Calculated properties

clean (100)-oriented TiN surface, reaction Ru(acac)2(CO)2 → C12H13O6Ru* + H* (by C-H scission, with the H going to the surface's N; Ru(acac)2(CO)2 = bis(acetylacetonato)dicarbonylruthenium) at a full inhibitor layer of bis(dimethylamino)dimethylsilane (bound by SiMe2(NMe2)2 → SiC4H12N* + C2H6N*; 1.1 per nm²), A = 1.78 nm² per cell | r2SCAN+rVV10 (remark: not checked against measurements) | transition-state energy (relative to the separated reactants) 0.34 eV | activation barrier (from the adsorbed state) 1.39 eV | shift of the transition-state energy by the inhibitor (inhibited less uninhibited surface, each at its best site) 2.59 eV | reaction energy (from the separated reactants to the adsorbed products) 0.15 eV
bare W(110) surface, reaction Al(iBu)3 → C12H26Al* + H* (by C-H scission; Al(iBu)3 = triisobutylaluminium) at a full inhibitor layer of butanethiol (bound by BuSH → C4H9S* + ½ H2; 6.1 per nm²), A = 1.48 nm² per cell | optB88-vdW//r2SCAN+rVV10 (remark: not checked against measurements; from a constrained structure, not a true saddle) | transition-state energy (relative to the separated reactants) 4.60 eV | activation barrier (from the adsorbed state) 5.37 eV | shift of the transition-state energy by the inhibitor (inhibited less uninhibited surface, each at its best site) 6.69 eV
amorphous HfO2 with 6.7 OH per nm², reaction [C8H17S]* + HfCp(NMe2)3 → NMe2* + [C8H17S]Hf(C5H5)(NMe2)2 (HfCp(NMe2)3 = (cyclopentadienyl)tris(dimethylamido)hafnium) at a full inhibitor layer of 1-octanethiol (bound by OctSH + OH* → C8H17S* + H2O; 4.2 per nm²), less one molecule per cell,, 1.19 nm² cell | optB88-vdW//r2SCAN+rVV10 (remark: not checked against measurements; from a constrained structure, not a true saddle; one patch of a glass that a learned potential made) | transition-state energy (relative to the separated reactants) 0.07 eV | activation barrier (from the adsorbed state) 1.28 eV
bare Cu(100), reaction Ru(tmm)(CO)3 → Ru(tmm)(CO)2* + CO* (Ru(tmm)(CO)3 = tricarbonyl(trimethylenemethane)ruthenium) at a full inhibitor layer of aniline (bound by aniline → C6H6N* + ½ H2; 3.9 per nm²), 1.01 nm² cell | rev-vdW-DF2//r2SCAN+rVV10 (remark: not checked against measurements; a surface atom is drawn up, over an unknown barrier; from a constrained structure, not a true saddle) | transition-state energy (relative to the separated reactants) 1.98 eV | activation barrier (from the adsorbed state) 2.50 eV | shift of the transition-state energy by the inhibitor (inhibited less uninhibited surface, each at its best site) 2.48 eV
bare Ru(0001) surface, reaction Ru(tmm)(CO)3 → Ru(tmm)(CO)2* + CO* (Ru(tmm)(CO)3 = tricarbonyl(trimethylenemethane)ruthenium) at a full inhibitor layer of (dimethylamino)dimethyl(octyl)silane (bound by SiMe2(nOct)(NMe2) → SiC12H28N* + ½ H2; 1.9 per nm²), A = 1.57 nm² per cell | optB88-vdW//r2SCAN+rVV10 (remark: not checked against measurements; the top may be a constrained point on the way into the layer) | transition-state energy (relative to the separated reactants) -0.62 eV | shift of the transition-state energy by the inhibitor (inhibited less uninhibited surface, each at its best site) 2.53 eV
amorphous SiO<sub>2</sub> film surface with an areal OH density of 4.1/nm², reaction O-H* + Hf(NMe2)4 → O-Hf(NMe2)3* + HNMe2 (Hf(NMe2)4 = tetrakis(dimethylamido)hafnium) at a full inhibitor layer of octylphosphonic acid (bound by OctPO3H2 + OH* → PC8H18O3* + H2O; 4.1 per nm²), less one molecule per cell,, A = 1.45 nm² per cell | optB88-vdW//r2SCAN+rVV10 (remark: not checked against measurements; an unconfirmed saddle; one patch of a glass that a learned potential made; the reference layer relaxed to a lower form; the slab has a lower form) | transition-state energy (relative to the separated reactants) 0.21 eV | activation barrier (from the adsorbed state) 1.31 eV
amorphous MoO<sub>3</sub> with 4.1 OH/nm² (model of the native oxide on Mo), reaction MoCl5 → MoCl4* + Cl* at a full inhibitor layer of (dimethylamino)trimethylsilane (bound by SiMe3(NMe2) + H* → SiC3H9* + C2H7N; 2.7 per nm²), less one molecule per cell,, A = 1.46 nm² per cell | rev-vdW-DF2//r2SCAN+rVV10 (remark: not checked against measurements; a structure isn't fully relaxed; a surface atom is drawn up, over an unknown barrier; from a constrained structure, not a true saddle; one patch of a glass that a learned potential made) | transition-state energy (relative to the separated reactants) 0.09 eV | activation barrier (from the adsorbed state) 1.12 eV | shift of the transition-state energy by the inhibitor (inhibited less uninhibited surface, each at its best site) 0.84 eV
amorphous Al<sub>2</sub>O<sub>3</sub> film surface with an areal OH density of 7.2/nm², reaction O-H* + SiMe2Cl2 → O-SiMe2Cl* + HCl (SiMe2Cl2 = dichlorodimethylsilane), A = 1.11 nm² per cell | HSE06-D3(BJ)//r2SCAN+rVV10 (remark: r2SCAN+rVV10 missed its lab check on barriers; a lower path may exist; an adduct forms first, over the path's highest saddle; one patch of a glass that a learned potential made; the slab has a lower form) | transition-state energy (relative to the separated reactants, after an earlier step) -0.95 eV | transition-state energy of an earlier step on adsorption (relative to the separated reactants) -0.33 eV
model ruthenium native oxide, disordered RuO<sub>2</sub> on Ru(0001), OH density 3.8 per nm², reaction Hf(NMe2)4 → C8H23HfN4* + H* (by C-H scission; Hf(NMe2)4 = tetrakis(dimethylamido)hafnium) at a full inhibitor layer of butanethiol (bound by BuSH + OH* → C4H9S* + H2O; 3.8 per nm²), A = 1.57 nm² per cell | optB88-vdW//r2SCAN+rVV10 (remark: not checked against measurements; an unconfirmed saddle; its electronic state is in doubt; one patch of a glass that a learned potential made) | transition-state energy (relative to the separated reactants) 0.24 eV | activation barrier (from the adsorbed state) 1.39 eV | shift of the transition-state energy by the inhibitor (inhibited less uninhibited surface, each at its best site) 2.16 eV